DFT results

| compound | symmetry | case | theory | remark | result | lab value |
|---|---|---|---|---|---|---|
| ReMoO6 | Pmm2 | - | PBEsol | - | mean density of states in a window of roughly ±0.2 eV centred on EF 0.151 states/eV per atom | - |
| B1 erbium monoantimonide | - | -1% biaxial strain in the (111) plane | RPBE | - | mean density of states in a window of roughly ±0.2 eV centred on EF 5.194 states/eV per atom; avg. Fermi velocity vF 0.638 10⁵ m/s; spin polarisation in the vicinity of the Fermi level -93.50 %; largest atomic spin magnetic moment 2.619 Bohr magnetons | unstrained ErSb (Fm-3m): ordered moment 7 μB (for Er) |
| MnCoS2 | R-3m | +2% uniaxial strain along [0001], other dimensions held | LDA | - | mean density of states in a window of roughly ±0.2 eV centred on EF 0.794 states/eV per atom; avg. Fermi velocity vF 2.828 10⁵ m/s; spin polarisation in the vicinity of the Fermi level -48.31 %; largest atomic spin magnetic moment 3.715 Bohr magnetons | - |
| ω-zirconium | P6/mmm | - | LDA (VWN) | - | mean density of states in a window of roughly ±0.2 eV centred on EF 1.047 states/eV per atom; avg. Fermi velocity vF 3.214 10⁵ m/s | - |
| TiSSe | - | isolated sheet, +3% uniaxial strain in its plane, at right angles to a shortest lattice vector | PBEsol | - | mean density of states in a window of roughly ±0.2 eV centred on EF 0.237 states/eV per atom; E_strain 5.142 meV atom⁻¹; in-plane uniaxial stress (+ tensile, − compressive) 1.875 N/m | - |
| SbSe2F | Amm2 | - | revTPSS | - | mean density of states in a window of roughly ±0.2 eV centred on EF 0.415 states/eV per atom | - |
| Ba2PbSnO6 | P4/mmm | - | PBE | doubtful | mean density of states in a window of roughly ±0.2 eV centred on EF 0.059 states/eV per atom | - |
| Sc2Pd3Al3 | P-4m2 | +1.5% biaxial strain in the (001) plane | PBE | - | mean density of states in a window of roughly ±0.2 eV centred on EF 0.769 states/eV per atom | - |
| MoNiSi | F-43m | - | PBE | - | mean density of states in a window of roughly ±0.2 eV centred on EF 0.912 states/eV per atom; avg. Fermi velocity vF 1.978 10⁵ m/s; spin polarisation in the vicinity of the Fermi level 25.20 %; largest atomic spin magnetic moment 1.112 Bohr magnetons | - |
| TaTi3Si4 | Pmmm | +3% biaxial strain in the (001) plane | PBEsol | - | mean density of states in a window of roughly ±0.2 eV centred on EF 0.628 states/eV per atom; E_strain 12.31 meV atom⁻¹; direction-averaged in-plane stress σip (positive for tension) 4.394 GPa | - |
| ZrCuSi2 | P4/nmm | -3% biaxial strain in the (001) plane | r2SCAN | - | mean density of states in a window of roughly ±0.2 eV centred on EF 0.329 states/eV per atom; E_strain 21.30 meV atom⁻¹; direction-averaged in-plane stress σip (positive for tension) -7.639 GPa | - |
| TiCuAl4 | Amm2 | -0.5% biaxial strain in the (001) plane | PBE | - | mean density of states in a window of roughly ±0.2 eV centred on EF 0.337 states/eV per atom; E_strain 0.522 meV atom⁻¹; direction-averaged in-plane stress σip (positive for tension) -0.963 GPa | - |